Simulation summary

RbIn2TiCl6 (R3) (+1.5% (0001) biaxial strain, out-of-plane dimension fixed) was studied in r²SCAN, where its net magnetization equals 0.10 μB/atom.
Ba2IrCuAl4 (Amm2) (-2.4% biaxial strain parallel to (100)) was studied in PET-OMat-S (machine-learned potential), where its mean atomic volume equals 23.4 A^3/atom.